First-principles data

ZrSi (I4₁/amd, No. 141); DFT (r2SCAN); ΔEf: -0.97 eV/atom [experiment: ZrSi (phase not stated): formation enthalpy = -154.9 kJ/mol]
Sr₂Sb (I4/mmm, No. 139); r²SCAN+rVV10; elongation of the equilibrium crystal habit: 1.09; Wulff shape flatness: 1; dominant facet family's share of the equilibrium crystal shape (ECS) area: 28 %; surface energy weighted by Wulff facet area fractions: 0.59 J m-2; nanoparticle formation energy (size 5 nm): -0.882 eV/atom; ECS sphericity: 0.93